Computed values

| crystal | space group | system | theory | remark | result | experimental value |
|---|---|---|---|---|---|---|
| ZnS | P3m1 | - | DFT-HSE06 | - | cell parameter a 3.838 Å; c-axis length 31.37 Å; density ρ 4.044 g/cm3; mean nearest-neighbor separation 2.350 Å | ZnS (wurtzite, P63mc): density = 4.1 g/cm³ (synthetic) |
| Po3Bi2 | R-3m | - | rev-vdW-DF2 | - | cell volume per atom 37 Å³/atom | - |
| antifluorite Mg2C | - | -2.25% biaxial strain in the (001) plane, other dimensions held | DFT-r2SCAN | - | m_e* 0.27 m_e | - |
| C6HF2N3O6 | C2 | - | DFT (LDA) | doubtful: it includes the strain energy of another functional's geometry | ΔE_f -0.4 eV atom⁻¹ | - |
| In2BAl5N8 | Cm | - | DFT-r2SCAN | - | frequency of the lowest Γ-point optical mode (negative values denote imaginary frequencies) -348.4 cm⁻¹; orientationally averaged electronic relative permittivity ε_r,∞ 5.039; polarization-averaged long-wavelength refractive index 2.245 | - |
| Lu2ZrTaN4 | P2/m | - | SevenNet-0 (machine-learned potential) | - | ΔE_f -1.7 eV atom⁻¹ | - |
| Ga2SnI6 | R3 | - | DFT-r2SCAN | - | theoretical E_g^dir 2.268 eV | - |
| Li9BiSb2 | Immm | +0.75% biaxial strain in the (001) plane | DFT-r2SCAN | - | hole conductivity effective mass (directional harmonic mean) 0.283 m_e; E_strained − E_unstrained 0.551 meV atom⁻¹; mean in-plane stress (negative in compression) 0.645 GPa | - |